First-principles data

Ta2Zn [Fmmm, No. 69]
functional: HSE06 hybrid DFT
DOS within ~0.2 eV of E_F: 0.459 states/eV per atom
mean Fermi speed: 6.286 10⁵ m/s

TiNbMo6 [P4/mmm, No. 123], under +4.5% shear between [110] and [001]
functional: DFT-LDA
DOS within ~0.2 eV of E_F: 0.611 states/eV per atom

Y3Sc3C2 [C2/m, No. 12], C2/m ordering, 50% unlike pairs
functional: TM
DOS within ~0.2 eV of E_F: 1.143 states/eV per atom

Cd2PtSn [Cmc21, No. 36], +1% strain along [001], no Poisson relaxation
functional: optB88-vdW
DOS within ~0.2 eV of E_F: 0.351 states/eV per atom

Fe2Ni [P-3m1, No. 164]
functional: HSE06 hybrid DFT
DOS within ~0.2 eV of E_F: 0.296 states/eV per atom
spin polarization near the Fermi level: -26.74 %
maximum local spin moment: 3.429 μB

Ta2AuNiCu2In2 [P-4m2, No. 115]
functional: DFT-LDA
DOS within ~0.2 eV of E_F: 0.560 states/eV per atom

VPt [P4/nmm, No. 129], in the VNi lattice
functional: DFT-LDA
DOS within ~0.2 eV of E_F: 0.735 states/eV per atom
mean Fermi speed: 3.611 10⁵ m/s

Au3BiTe4 [C2/m, No. 12]
functional: HSE06 hybrid DFT
DOS within ~0.2 eV of E_F: 0.237 states/eV per atom

UCoGa5 [P4/mmm, No. 123]
functional: PBEsol+SOC
DOS within ~0.2 eV of E_F: 0.833 states/eV per atom

BaCaTaNbO6 [F-43m, No. 216], +3% strain along [001], no Poisson relaxation
functional: SOGGA
DOS within ~0.2 eV of E_F: 0.258 states/eV per atom
strain energy: 12.23 meV/atom
σ_uniaxial (tensile > 0): 9.852 GPa

Pd5Au [P4/mmm, No. 123]
functional: vdW-DF3-opt1
DOS within ~0.2 eV of E_F: 1.820 states/eV per atom

FeIr4Al3 [P4/mmm]
functional: WC
DOS within ~0.2 eV of E_F: 0.687 states/eV per atom
spin polarization near the Fermi level: -73.85 %
maximum local spin moment: 3.127 μB

CuMoFe2Pt4 [P4/mmm, No. 123], +0.75% biaxial strain parallel to (001)
functional: DFT (PBEsol)
DOS within ~0.2 eV of E_F: 0.655 states/eV per atom
spin polarization near the Fermi level: -16.17 %
maximum local spin moment: 2.954 μB

MnCoAl [I4mm], on the lattice of MnCoGa
functional: PBEsol+SOC
DOS within ~0.2 eV of E_F: 0.956 states/eV per atom
maximum local spin moment: 2.577 μB
maximum absolute local orbital moment: 0.054 μB

TiHfIn [P4/nmm]
functional: SG4
DOS within ~0.2 eV of E_F: 0.988 states/eV per atom

TiIrCuIn [F-43m, No. 216]
functional: r2SCAN meta-GGA
DOS within ~0.2 eV of E_F: 0.792 states/eV per atom
mean Fermi speed: 3.122 10⁵ m/s

Y4O3 [I4/mmm, No. 139]
functional: DFT (PBEsol)
DOS within ~0.2 eV of E_F: 0.622 states/eV per atom

FeMn2Si2 [Immm, No. 71]
functional: vdW-DF-cx
DOS within ~0.2 eV of E_F: 0.638 states/eV per atom
spin polarization near the Fermi level: -25.84 %
maximum local spin moment: 2.577 μB

Ta4VMn5 [P4/mmm, No. 123], -1% biaxial strain parallel to (001)
functional: optB88-vdW
DOS within ~0.2 eV of E_F: 0.292 states/eV per atom

MoSn2S2Se4 [C2/m]
functional: r2SCAN+rVV10
DOS within ~0.2 eV of E_F: 0.217 states/eV per atom
maximum local spin moment: 1.681 μB

LuCoGa5 [P4/mmm, No. 123]
functional: optB88-vdW
DOS within ~0.2 eV of E_F: 0.290 states/eV per atom

MgHgSe2 [C2/m, No. 12]
functional: LAK
DOS within ~0.2 eV of E_F: 0.233 states/eV per atom

MnCdAl2 [I4/mmm, No. 139]
functional: DFT (PBEsol)
remark: not the ground state
DOS within ~0.2 eV of E_F: 0.446 states/eV per atom
mean Fermi speed: 2.699 10⁵ m/s
maximum local spin moment: 1.518 μB
K_u: -0.415 MJ/m³
m_L (most magnetic element): 0.027 μB

La2Ir3NiP4 [P-4m2, No. 115], under +2.4% shear between [110] and [001]
functional: DFT (PBEsol)
DOS within ~0.2 eV of E_F: 0.568 states/eV per atom
strain energy: 2.772 meV/atom
shear component of the stress tensor: 2.235 GPa

Sn2HgSeTe2 [Imm2]
functional: HSE06 hybrid DFT
DOS within ~0.2 eV of E_F: 0.287 states/eV per atom

TaV7 [I4/mmm, No. 139], under +3% shear between [001] and [100]
functional: HSE12s+SOC
DOS within ~0.2 eV of E_F: 1.362 states/eV per atom

RuMo4Ni [P3m1]
functional: BEEF-vdW
DOS within ~0.2 eV of E_F: 0.971 states/eV per atom

MnOsSi2 [P21], at 12 GPa
functional: DFT (PBEsol)
DOS within ~0.2 eV of E_F: 0.654 states/eV per atom
spin polarization near the Fermi level: -23.26 %
maximum local spin moment: 0.610 μB

MoIr5 [Cmmm]
functional: DFT-LDA
DOS within ~0.2 eV of E_F: 0.734 states/eV per atom

Ca2LaInSi [I4mm, No. 107], -1.5% biaxial strain parallel to (001)
functional: r2SCAN+rVV10
DOS within ~0.2 eV of E_F: 0.917 states/eV per atom

SnSTe [R-3m]
functional: rVV10
DOS within ~0.2 eV of E_F: 0.476 states/eV per atom
total energy with respect to the P2/m structure: 37.73 meV/atom

SbGaSeTe2 [R3m, No. 160], under an applied pressure of 4 GPa
functional: r2SCAN+D3(BJ)
DOS within ~0.2 eV of E_F: 0.148 states/eV per atom